Computed values

| crystal | symmetry | theory | average energy of a set of vacancies [eV] |
|---|---|---|---|
| B₆Re₅ | No. 194 | r2SCAN | 3.85 |
| Al₃Sc₂W | No. 123 | r2SCAN | 0.87 |
| CoRu2Si3 | P212121 | r2SCAN | 1.47 |
| Cu₂SiSr | No. 194 | r2SCAN | 0.98 |
| Ca2Hf3Ge4 | Pnma | r2SCAN | 1.80 |
| Al₉Co₂Nb₈ | No. 187 | r2SCAN | 2.51 |
| AlCo₂W | No. 225 | r2SCAN | 1.45 |
| Cu₂GeScSiZr | No. 107 | r2SCAN | 2.09 |
| NbPd₃ | No. 194 | PBEsol | 1.85 |
| NiSiZr | No. 62 | r2SCAN | 2.52 |
| ThCr2Si2-type Ir₂Si₂Y | - | r2SCAN | 1.96 |
| ZrMnGe | P-62m | r2SCAN | 2.21 |
| SbSi₂Ta₄Ti | No. 140 | r2SCAN | 1.86 |
| LaTcRuSi2 | I-4m2 | r2SCAN | 2.88 |
| LaNi₂Ru₃ | No. 191 | r2SCAN | 1.85 |
| ScMgNb2Al3 | P-6m2 | r2SCAN | 2.12 |
| Be₂Ta | No. 227 | r2SCAN | 2.27 |
| Al₂Ru₃Ti₆Zn | No. 139 | r2SCAN | 0.58 |
| CaCuGa | No. 62 | r2SCAN | 1.25 |
| Sc2Hf3Ge4 | Pnma | r2SCAN | 2.03 |
| Ge₂Ir₂La | No. 139 | r2SCAN | 1.37 |
| GeY | No. 63 | r2SCAN | 1.76 |
| MoTc₂Ti | No. 225 | r2SCAN | 2.83 |
| Dy5Lu3Mg2Ir2 | F-43m | r2SCAN | 1.95 |
| Al₃CoZr₂ | No. 194 | r2SCAN | 2.39 |
| Sc2CuSi | Amm2 | r²SCAN+rVV10 | 2.05 |
| Ag₅Al₇Ca | No. 44 | r2SCAN | 0.64 |
| MnPd₄ | No. 87 | r2SCAN | 1.39 |
| Al₂TaTi | No. 123 | r2SCAN | 1.96 |
| HfNiAl | P-62m | r2SCAN | 1.97 |
| IrNi₂Re₃ | No. 51 | r2SCAN | 2.15 |
| Al₂BeCa₂Si₃ | No. 156 | r2SCAN | 1.88 |